We ran HSE06 on r2SCAN geometries on the threading edge (a-type) dislocation in AlN in P63mc (Burgers vector 1/3⟨11-20⟩, line along [0001], glide plane (1-100), core structure: open 10 ring, dipole array with cores 18 Å apart) (remark: the same calculation in r2SCAN missed its lab check; depends a little on where the elastic correction puts the line; microscopy shows another core structure; its two lowest structures tie in other cells; the structures' cores lie at unlike spacings) and found that its core energy relative to the lowest-energy core structure in r2SCAN is 0.165 eV/Å.
We ran DFT-r2SCAN on the undissociated screw dislocation in cubic aluminium antimonide (AlSb) in F4̄3m (Burgers vector 1/2⟨110⟩, line along ⟨110⟩, core structure: shuffle set, in the middle of a six-membered ring, dipole array with cores 21 Å apart) (remark: this method missed its lab check; the lowest core is split in two, so its energy depends on the cell) and found that its core energy relative to the lowest-energy core structure in r2SCAN is 0.062 eV/Å.
We ran HSE06 on r2SCAN geometries on the 90° partial dislocation of Shockley type in cubic cadmium(II) telluride (CdTe) in F4̄3m (Burgers vector 1/6⟨112⟩, line along ⟨110⟩, glide plane (111), core structure: glide set, unreconstructed, dipole array with cores 22 Å apart) (remark: the same calculation in r2SCAN missed its lab check; the cell has little or no gap, so it may not be converged; the structures' cores lie at unlike spacings) and found that its average excess core energy per unit length of the Cd and Te cores over the most stable r2SCAN structure is 0.005 eV/Å.
When the intrinsic Frank partial in cubic germanium (Ge) in Fd3̄m (Burgers vector 1/3⟨111⟩, line along ⟨110⟩, fault plane (111), core structure: 5/7 ring, with every atom fourfold, dipole array with cores 17 Å apart) is calculated with HSE06 on r2SCAN geometries (remark: the same calculation in r2SCAN missed its lab check; the cell has little or no gap, so it may not be converged; the structures' cores lie at unlike spacings), the core energy relative to the lowest-energy core structure in r2SCAN is 0.055 eV/Å.